Computed values

- ZB indium phosphide, S substitutional on P next to an In monovacancy, charge 0, spin 1, about Cs symmetry, nucleus: In with 4 P at 2.54 to 2.56 Å, 2.55 Å from the atom with the most spin, mean of 2 alike: r2SCAN on HSE06 geometries (remark: the ground state is unsure; the isotropic part lacks core polarization; in a test radical the isotropic part was over 25% off the all-electron value) ¹¹⁵In isotropic hyperfine constant -47.8 MHz, ¹¹⁵In anisotropic HF coupling A_aniso (A∥ = A_iso + 2A_aniso) -0.99 MHz
- cubic indium(III) oxide, Hf substitutional on In next to a F interstitial, charge +1, spin 1/2, on the In site with 6 O at a mean 2.19 Å, about C1 symmetry, nucleus: In with 6 O at 2.11 to 2.24 Å, 4.61 Å from the atom with the most spin: HSE06 hybrid DFT (remark: a lower, rearranged state exists; the isotropic part lacks core polarization) ¹¹⁵In isotropic hyperfine constant -25.0 MHz, ¹¹⁵In anisotropic HF coupling A_aniso (A∥ = A_iso + 2A_aniso) 1.29 MHz